DFT results

When cubic cesium lead chloride in Pm-3m, cubic is calculated with HSEsol, the magnetic moment per atom is 0.0 μB per atom.
When tetragonal YFeSnH in P4/nmm, tetragonal is calculated with r2SCAN (remark: the magnetic order is undecided), the magnetic moment per atom is 0.7 μB per atom.
We ran r2SCAN+rVV10 on rhombohedral KZn4As3 in R3m, rhombohedral and found that its magnetic moment per atom is 0.0 μB per atom.
We ran r2SCAN on CdFe2SiN4 in Pmn21 and found that its magnetic moment per atom is 0.0 μB per atom.